Computed values

With r2SCAN+rVV10, we obtain for Mo2Se3S (P3m1) a density of 6.39 g/cm3, a formation energy ΔEcp relative to the most competing phases of 6 meV atom⁻¹ and an E_coh of 4.67 eV/atom.
Calculations on Mg2BC (P63/mmc) with DFT-r2SCAN yield a density of 2.56 g/cm3, a formation energy ΔEcp relative to the most competing phases of 213 meV atom⁻¹, an E_coh of 4.24 eV/atom and a density of states at the Fermi level of 0.25 per eV per atom.